formula & case & functional & remark & ΔE$_{B}$(O 1s) with respect to the pristine-film O average [eV] \\
\hline
In-Ga-O in the amorphous phase (In:Ga at. ratio 1:1) & O atom (neighbours Ga at 1.84 Å (which has 4 O), Ga at 1.88 Å (3 O), In at 2.17 Å (6 O); 2.49 Å from the defect) at an O vacancy (charge 0; the missing O was bonded to 1 In and 2 Ga; nearest metals Ga at 1.5 Å, In at 1.6 Å, Ga at 2.6 Å, Ga at 3.3 Å and In at 3.4 Å) & r2SCAN ΔSCF & not checked against measurements; a learned potential made the glass & 0.03 \\
low-density a-InGaZnO$_{4}$ (ρ = 4.75 g/cm³) & O atom (neighbours Ga at 1.88 Å (which has 4 O), In at 2.07 Å (5 O), In at 2.12 Å (5 O); 2.76 Å from the defect) at an O vacancy with one H 4.1 Å away (charge +1; as H on metal; the missing O was bonded to 2 Ga and 1 Zn; the metals nearest to the vacant site are Zn at 2.0 Å, Ga at 2.5 Å, Ga at 3.3 Å, In at 3.6 Å and In at 3.7 Å) & r2SCAN ΔSCF & not checked against measurements; a learned potential made the glass; includes a lasting rearrangement of the glass; without the cell's charged background, about 0.2 eV higher per unit of positive charge & 0.09 \\